Within HSE, the Ti–Ga complex (Ti_Mg–Ga_Mg) in magnesium oxide MgO (space group Fm-3m, no. 225) (charge -1, spin 1, about C2v symmetry, nucleus: Ga with 6 O at 2.18 to 2.43 Å, part of the defect, 2.74 Å from the atom with the most spin) (remark: the isotropic part lacks core polarization) is found to have a smallest-magnitude principal value of the ⁶⁹Ga hyperfine tensor of -349 MHz, a ⁶⁹Ga principal hyperfine coupling constant (second largest in magnitude) of -354 MHz and a largest-magnitude principal value of the ⁶⁹Ga hyperfine tensor of -358 MHz.

The Te–O complex (Te_P–O_P) in cubic GaP (charge +1, spin 1/2, about C1 symmetry, nucleus: Ga with 3 P at 2.36 to 2.37 Å, with the most spin) was studied in HSE (remark: this charge is never the stable one; the isotropic part lacks core polarization), where its smallest-magnitude principal value of the ⁶⁹Ga hyperfine tensor equals 1568 MHz, its ⁶⁹Ga principal hyperfine coupling constant (second largest in magnitude) equals 1568 MHz and its largest-magnitude principal value of the ⁶⁹Ga hyperfine tensor equals 1812 MHz.

Within HSE, the O–Ga complex (O_C–Ga_Si) in 4H-SiC (4H polytype, charge 0, spin 1/2, on the hexagonal site of Si and the quasi-cubic site of C, about C1 symmetry, nucleus: Ga with 3 C at 1.96 Å and 1 O at 2.15 Å, part of the defect, 3.37 Å from the atom with the most spin) (remark: the isotropic part lacks core polarization) is found to have a smallest-magnitude principal value of the ⁶⁹Ga hyperfine tensor of 15.5 MHz, a ⁶⁹Ga principal hyperfine coupling constant (second largest in magnitude) of 17.3 MHz and a largest-magnitude principal value of the ⁶⁹Ga hyperfine tensor of 44.3 MHz.

Within HSE, interstitial W in wurtzite GaN (space group P63mc) (charge +1, spin 1/2, about Cs symmetry, nucleus: Ga with 4 N at 1.93 to 1.95 Å, 4.96 Å from the atom with the most spin, mean of 2 alike) (remark: the isotropic part lacks core polarization) is found to have a smallest-magnitude principal value of the ⁶⁹Ga hyperfine tensor of 7.50 MHz, a ⁶⁹Ga principal hyperfine coupling constant (second largest in magnitude) of 7.89 MHz and a largest-magnitude principal value of the ⁶⁹Ga hyperfine tensor of 9.95 MHz.

The S–Be complex (S_O–Be_Ga) in β-Ga2O3 (space group C2/m, no. 12) (charge 0, spin 1/2, on the Ga site with 4 O at a mean 1.84 Å and the O site with 3 Ga at a mean 1.91 Å, about Cs symmetry, nucleus: Ga with 4 O at 1.83 to 1.87 Å, 3.25 Å from the atom with the most spin, mean of 2 alike) was studied in HSE (remark: this charge is never the stable one; the isotropic part lacks core polarization), where its smallest-magnitude principal value of the ⁶⁹Ga hyperfine tensor equals -11.7 MHz, its ⁶⁹Ga principal hyperfine coupling constant (second largest in magnitude) equals -12.5 MHz and its largest-magnitude principal value of the ⁶⁹Ga hyperfine tensor equals -12.8 MHz.

Within HSE, the Ga–Ga complex (Ga_Si–Ga_Si) in quartz (SiO2) (space group P3221, no. 154) (charge -1, spin 1/2, about C1 symmetry, nucleus: Ga with 4 O at 1.78 to 1.90 Å, part of the defect, 1.9 Å from the atom with the most spin) (remark: the isotropic part lacks core polarization) is found to have a smallest-magnitude principal value of the ⁶⁹Ga hyperfine tensor of -76.5 MHz, a ⁶⁹Ga principal hyperfine coupling constant (second largest in magnitude) of -80.5 MHz and a largest-magnitude principal value of the ⁶⁹Ga hyperfine tensor of -82.5 MHz.

Within HSE, Ga on Si's site next to interstitial Mn in diamond cubic Si (space group Fd-3m) (charge +1, spin 5/2, about C3v symmetry, nucleus: Ga with 4 Si at 2.33 to 2.49 Å and 1 Mn at 2.47 Å, part of the defect, 2.47 Å from the atom with the most spin) (remark: the isotropic part lacks core polarization) is found to have a smallest-magnitude principal value of the ⁶⁹Ga hyperfine tensor of -13.2 MHz, a ⁶⁹Ga principal hyperfine coupling constant (second largest in magnitude) of -13.2 MHz and a largest-magnitude principal value of the ⁶⁹Ga hyperfine tensor of -22.0 MHz.

Within HSE, the Ga–Ga complex (Ga_As–Ga_As) in zinc-blende GaAs (space group F-43m, no. 216) (charge -1, spin 1/2, about C1 symmetry, nucleus: Ga with 4 Ga at 2.37 to 2.53 Å, part of the defect, 3.59 Å from the atom with the most spin) (remark: sensitive to the k-mesh; rough, as it's sensitive to the k-mesh; the isotropic part lacks core polarization) is found to have a smallest-magnitude principal value of the ⁶⁹Ga hyperfine tensor of 2.92 MHz, a ⁶⁹Ga principal hyperfine coupling constant (second largest in magnitude) of -6.03 MHz and a largest-magnitude principal value of the ⁶⁹Ga hyperfine tensor of 12.3 MHz.